Calculated properties

Crystal, Space group, Functional, Result
MgZn3Sb3, R-3, r²SCAN, dNN(Zn–Sb) 2.70 angstrom; dNN(Mg–Sb) 3.00 angstrom
ZrCuAl5, P4/mmm, r²SCAN, dNN(Cu–Al) 2.48 angstrom; shortest Al–Al distance 2.70 angstrom; dNN(Zr–Al) 2.88 angstrom